| Crystal | Space group | Method | Result |
|---|---|---|---|
| monoclinic La$_2$NiGa$_2$ | No. 12 | r2SCAN | nearest neighbours (Ni–Ga) 2.45 Å; nearest neighbours (La–Ni) 2.88 Å |
| orthorhombic La$_4$GeSiN | No. 63 | r2SCAN | nearest neighbours (La–N) 2.46 Å; nearest neighbours (La–Si) 3.01 Å; nearest neighbours (La–Ge) 3.13 Å |
| tetragonal Hf$_2$CrAl | No. 123 | r2SCAN | nearest neighbours (Hf–Cr) 2.78 Å; nearest neighbours (Hf–Al) 2.91 Å |
| orthorhombic MgGeO$_3$ | No. 51 | r2SCAN | nearest neighbours (Ge–O) 1.72 Å; nearest neighbours (Mg–O) 1.98 Å |